[DD-PBE0] amorphous In-W-O (In:W = 14:1) (remark: a learned potential made the glass; not checked against measurements; larger cells give narrower gaps): calculated gap with band-tail states included = 2.80 eV
[HSE06 on r2SCAN geometries] a-InGaZnO (In:Ga:Zn = 1:1:2), metal with the most spin at an O vacancy (charge +1) (remark: not checked against measurements; a learned potential made the glass; the isotropic part lacks core polarization; such forms are almost never the stable ones; most sites may ionize in a larger cell): isotropic ⁶⁷Zn hyperfine coupling (mean over 4 sites where that is Zn) = 284 MHz, isotropic ⁶⁷Zn hyperfine coupling (lowest of 4 sites where that is Zn) = 218 MHz, isotropic ⁶⁷Zn hyperfine coupling (highest of 4 sites where that is Zn) = 371 MHz, scatter (1σ) of the isotropic ⁶⁷Zn hyperfine coupling (over 4 sites where that is Zn) = 65 MHz
[optB88-vdW//rev-vdW-DF2] surface reaction Al(CH₃)(ads) + H(ads) → Al(ads) + CH₄(ads) on W(110) (remark: this method puts whole depositions too far uphill): reaction energy at infinite separation of the adsorbed species = 0.75 eV
[r2SCAN+rVV10] 10-cation-layer free-standing (112̄0) slab of hexagonal wurtzite AlN (P63mc), biaxial strain ε = -2%, bare surfaces (remark: not checked against measurements): avg. bond length (cation layer no. 1 from the surface, top/bottom avg.) = 1.804 Å, avg. bond length (cation layer no. 2 from the surface, top/bottom avg.) = 1.870 Å, avg. bond length (cation layer no. 3 from the surface, top/bottom avg.) = 1.876 Å, avg. bond length (cation layer no. 4 from the surface, top/bottom avg.) = 1.872 Å, avg. bond length (cation layer no. 5 from the surface, top/bottom avg.) = 1.872 Å
[ωB97M-V/SMD//B3LYP-D4 with 12 explicit outer waters] aqueous [Ni(NH3)(H2O)5]²⁺, octahedral, triplet: total intrinsic atomic orbital (IAO) charge on the outer waters = 0.49 e
[r2SCAN+rVV10] polar orthorhombic (Pca21) ZrO2 with Gd on 12.5% of the cation sites and Ta on 12.5% of the cation sites, stress-free, one quasi-random Zr24Gd4Ta4O64 cell, uniform polarization reversal with oxygen crossing the cation planes, through Pbcm (remark: 4f levels left out): volume per cation site at the transition state = 33.66 Å3, calculated energy gap (at the transition state) = 4.0 eV
[r2SCAN+rVV10] initially clean Al(110) after adsorption of 6.7 I atoms per nm², reaction 1/2 I2(g) → I(surface), in-plane supercell area: 0.90 nm2 (remark: this method missed its lab check): average reaction energy from zero to this coverage = -1.63 eV, mean energy of reaction for raising the coverage from 4.4 per nm² to this value = -1.40 eV
[r2SCAN + Boltzmann transport with a constant mean free path] Pt-Cu-In compound Pt₂CuIn [#123], after r2SCAN structural relaxation (remark: this method missed its lab check): 1/(e·abs(mean R_H)) at 295 K = 1.68 ×10²² cm⁻³, ratio of Hall mobility to mean free path (in nm) at 295 K = 2.44 cm² V⁻¹ s⁻¹